Calculated properties

At the r²SCAN level, a neutral Fe vacancy (V_Fe) (site 2 of 4) in MgTa₃Fe₈ intermetallic (P3m1) (36 atoms per supercell, pure elements as reference) shows a defect formation enthalpy ΔHf of 2.12 eV.